Calculated properties

formula; symmetry; system; method; remark; result
S8TiV2Zr; C2/m, no. 12; -; OFR2; doubtful: it includes the strain energy of another functional's geometry; formation energy -1.25 eV per atom
Al3As2Sb; I-4m2, no. 119; at p = 6 GPa; PET-OMAD-S (machine-learned potential); -; cell volume per atom 22.9 Å^3/atom